La5Si3 (space group P6_3/mcm, No. 193), (0001) facet; r2SCAN; surface energy 0.79 J/m²